Calculated properties

Calculations on Ba2Zn (I4/mmm) with GGA-PBEsol yield an energy of formation of -0.12 eV/atom.

Calculations on orthorhombic CsTlNiSe2 (Imm2, #44) with WC (remark: doubtful: it includes the strain energy of another functional's geometry) yield an energy of formation of -0.52 eV/atom.

With PET-OMat-S (machine-learned potential), we obtain for W2CoIr (Pmma) (2 + 2 superlattice) an energy of formation of -0.10 eV/atom.

Calculations on monoclinic NiPtAu2Ag4 (Pm, #6) (superlattice, 1/1 stacking) with GGA-PBEsol yield an energy of formation of 0.04 eV/atom.

With r²SCAN, we obtain for SrPt2SnSi (P4/nmm) an energy of formation of -0.93 eV/atom.

With r²SCAN, we obtain for orthorhombic Mn10FeCo (Cmmm, #65) (superlattice, 2/2 stacking) (remark: doubtful: it relaxed to a cell whose proportions differ from the given one's by over 8%) an energy of formation of 0.06 eV/atom.

Calculations on monoclinic K2BiSbS2Te2 (P2_1/m, #11) (superlattice, 2/2 stacking) with GGA-PBEsol yield an energy of formation of -0.64 eV/atom.

With PET-OMat-S (machine-learned potential), we obtain for orthorhombic La4Pd4CuAg (Pmma, #51) (superlattice, 2/2 stacking) an energy of formation of -0.64 eV/atom.

Calculations on tetragonal Y3PAs2 (I4/mmm, #139) with PET-OMAD-S (machine-learned potential) yield an energy of formation of -1.62 eV/atom.

Calculations on rhombohedral ordered Ba1.5Sr1.5SnO (R-3m, #166) (superlattice, 1/1 stacking) with r²SCAN yield an energy of formation of -1.66 eV/atom.

With r²SCAN, we obtain for Ti2Pd3Pt3 (R-3m) (2 + 2 superlattice) an energy of formation of -0.81 eV/atom.

Calculations on orthorhombic ordered NbSe0.5S0.5 (Pmm2, #25) (superlattice, 3/3 stacking) with r²SCAN yield an energy of formation of -0.86 eV/atom.

With GGA-PBEsol, we obtain for tetragonal W4Ni (I4/m, #87) an energy of formation of 0.21 eV/atom.

Calculations on A15 W3Si with HSE06 yield an energy of formation of -0.04 eV/atom.

With mBEEF, we obtain for tetragonal EuLiTeF (P4/nmm, #129) (remark: doubtful: it includes the strain energy of another functional's geometry) an energy of formation of -2.42 eV/atom.

Calculations on tetragonal CuRuAl2 (P4/mmm, #123) (superlattice, 1/1 stacking) with GGA-PBEsol yield an energy of formation of -0.50 eV/atom.